Simulation summary

At the GGA-PBEsol level, a nearest-neighbor V_Si–S_Si pair in zinc-blende SiC (in the lowest form on its migration path) (remark: not checked against measurements) shows a min eig(P_ij), elastic dipole tensor, q = +1, E_F − E_VBM = 0 (positive for expansion) of -32.6 eV, an intermediate principal value of the elastic dipole tensor (positive = expansive) for charge state +1, Fermi level at the VBM of -7.6 eV and a highest principal component of the elastic dipole tensor, P_max (charge state +1, Fermi level at the valence band maximum, positive for expansion of the host) of 0.3 eV. According to PBE0-D3(BJ) on r2SCAN+rVV10 geometries, the reaction Hf-O + HF → Hf-F + H-O of one molecule with one Hf-O bond in amorphous La2Hf2O7 (at one 2.27 Å bond picked for a low transition state, with the attacked Hf bonded to 6 O, and the leaving O to 2 Hf and 2 La at angles of 90°, 97° and 171° to the bond) (remark: the same calculation in r2SCAN+rVV10 missed its lab check on reaction energies; a learned potential made the glass; other bonds change too; the search is unsure in glasses with a metal; the molecule falls apart with no barrier; the attacked bond doesn't fully break) has a ΔE_rxn (vs. free molecule + empty glass, negative = favourable) of -1.53 eV. At the harmonic transition-state theory on rev-vdW-DF2 level, the reaction SiHCl3* → SiCl3* + H* on Si-terminated tetragonal WSi2(112) precovered with 14.5 Si per nm² (1.24 nm² cell) (remark: this method missed its lab check on clean surfaces' barriers; the surface itself rearranges; the search may have missed a lower arrangement of the layer) shows a base-10 logarithm of the per-site reverse rate constant in s⁻¹ at 300 °C and unit coverages of -4.5. At the optB88-vdW//rev-vdW-DF2 level, fluorine-assisted activation H2* + F* → HF* + H* on Ir(211) precovered with 14.6 F per nm² (1.09 nm² cell) (remark: the same calculation in rev-vdW-DF2 missed its lab check on clean surfaces' barriers; the layer rearranges into a higher form than its reference, and a lower one may exist; the layer has a lower arrangement that the search missed; a lower minimum lies just before the saddle) shows an E_a relative to separately adsorbed reactants of 0.11 eV. According to r2SCAN+rVV10, the reaction Zr* + 4 F* + 3 H(Me2amd)(g) → Zr vacancy + ZrF(Me2amd)3(g) + 3 HF(g) (Me2amd = N,N'-dimethylacetamidinate) at a top Zr atom (originally bonded to 6 F; already out on the surface, 6.4 Å from its lattice site) on F-terminated m-ZrO2(-111) (18.0 F nm⁻²) (in a rebuilt form of the surface, 1.33 nm² cell) (remark: this method missed its lab check on which materials etch; the surface has many rebuilt forms, and lower ones may exist; the surface is metastable, as it has a lower form) has an overall reaction energy per atom removed of 3.94 eV. According to r2SCAN+rVV10, MeOH adsorbed on fluorinated α-Al2O3(1-102), with 8.2 terminal F and 8.2 bridging F per nm² (coverage 0.82 per nm², intact) (remark: not checked against measurements; the surface is metastable, as it has a lower form; a bond of the surface opens) has an adsorption energy, negative when adsorption is favourable of -2.21 eV. According to r²SCAN, a Zn atom (with a share of the trapped electrons; neighbours O at 1.92, 2.01 and 2.01 Å; nearest metal In at 2.52 Å; 1.91 Å from the defect) at an O vacancy with one H 3.5 Å away (charge -1; as H on metal; the missing O was bonded to 1 In and 3 Zn; the metals nearest to the vacant site are In at 1.6 Å, Zn at 1.9 Å, Zn at 2.6 Å, Zn at 2.6 Å and Zn at 3.0 Å) in a-InZnO (In:Zn = 1:5) (remark: a learned potential made the glass; metals trap two of the electrons, and in HSE06 such forms are almost never as stable as charge +1; includes a lasting rearrangement of the glass) has a gain ΔN_s in sphere-integrated s-state occupation, referenced to the same atom in the defect-free system of 0.06. According to optB88-vdW on rev-vdW-DF2 geometries, an ordered monolayer of the phosphonic acid C6H7O3P (R-PO(OH)2 → RPO3H* + ½ H2, R = phenyl) on clean Cu(110) (4.46 molecules per nm², 2 per cell) (remark: this kind of calculation missed its lab check; such changes were mostly too negative; noisy by about 0.05 eV; a thicker slab binds a little more weakly; a proton has passed between the heads, so the equation gives their average form) has a Φ_coated − Φ_uncoated of -1.27 eV. According to r²SCAN, substitutional Al on a Si site at the C54 TiSi2(001)/Ta-terminated WC-type TaN(0001) coincidence interface (one solute atom per 1.38 nm², matched at 7:19 surface cells, rotated by 4.2°, TaN strained by -1.2% and -1.8%, with a the shortest axis and c the longest) (remark: this method missed its lab check; an idealized interface, with no sites tried inside the TaN; the host has moments that may be an artifact; the conductor would break within itself first) has a Rice-Wang ΔW_sep per solute, solute retained on the cleaved TiSi2 surface (< 0 embrittling) of -0.48 eV and a change in work of separation per unit area, solute on the TiSi2 fracture surface of -0.06 J/m². According to TASK on r2SCAN geometries, AlP:Cd (F-43m, [Cd] = 1.5×10²¹ cm⁻³, 6.25% of the Al sublattice) (periodic array of neutral dopants, at the undoped r2SCAN lattice, no spin-orbit coupling) (remark: not checked against measurements) has a Fermi level position below the VBM in a rigid-band model of the undoped host with the same number of holes of 0.213 eV and a rigid-band DOS at E_F of the host at the same p-type carrier concentration of 1.1e+22 per eV per cm³. At the r2SCAN+rVV10 with HSE06 band edges level, a Sn_Te center in Bi3SbTe6 (R-3m) (an ordered alloy, on the 6c site with 3 Bi neighbours at a mean 3.07 Å) (remark: such peaks were too low in GaN; this method missed its lab check on levels) shows a peak emission energy E_em for electron capture at charge +4 (if radiative) of 0.28 eV. At the LDA on PBEsol geometries level, randomly placed Nb atoms on Mo sites in Mo (Im-3m) (6.0 per 100 lattice sites) shows a DOS at E_F of 0.53 states/(eV atom). At the HSE06 level, a Ce_Zr center in ZrPbO3 (Pbam) (remark: this charge state isn't settled) shows a nearest-neighbor Ce-O distance (charge state -3) of 2.27 angstrom and an off-centre displacement of the Ce atom at charge -3 of 0.18 angstrom. According to DD-r2SCAN, a Fe_Y center in cubic Y2O3 (in its lowest form at each charge) (remark: not checked against measurements) has a (+1/0) thermodynamic transition level above the valence band edge of 1.25 eV, a pressure dependence of the (+1/0) level above E_V, d(E_T − E_V)/dP of 16 meV/GPa and a shift per unit pressure of the (+1/0) trap depth measured from the conduction band edge, E_C − E_T of 13 meV/GPa. At the r2SCAN+rVV10 level, the reaction C2H5* + H* → C2H6(g) (recombinative desorption) at two top atoms that face each other across a trough (Ga-C2H5 and N-H) on otherwise adsorbate-free GaN(10-10) surface (1.32 nm² cell) shows a net charge of the reacting Ga atom from Bader analysis of the transition state of 1.63 e, a net charge of the reacting N atom from Bader analysis of the transition state of -1.57 e, a net charge of the reacting H atom from Bader analysis of the transition state of 0.38 e and a net charge of the reacting C atom from Bader analysis of the transition state of -0.44 e. At the r²SCAN level, an O atom (bonded to 3 Ga; 3.11 Å from the defect) at an O vacancy holding one H (charge +1; as H on metal; the missing O was bonded to 3 Ga; nearest metals Ga at 1.6 Å, Ga at 2.8 Å, Ga at 3.0 Å, Ga at 3.1 Å and Ga at 3.3 Å) in amorphous Ga2O3 (remark: not checked against measurements; a learned potential made the glass; without the cell's charged background, about 0.2 eV higher per unit of positive charge; with the core hole its sign may differ) shows an O 1s binding energy shift without final-state effects, relative to the O average in the defect-free film of 0.66 eV and a change in the atom's initial-state O 1s binding energy on introducing the defect of 0.29 eV.